First-principles data

crystal, symmetry, method, result
SrHCl, "P4/nmm, no. 129", r²SCAN, Bader partial charge averaged over Sr sites 1.57 e; Bader partial charge averaged over H sites -0.73 e; Bader partial charge averaged over Cl sites -0.84 e
C13H14AgClN2O4S2, P-1, r2SCAN+rVV10, Bader partial charge averaged over Cl sites 3.29 e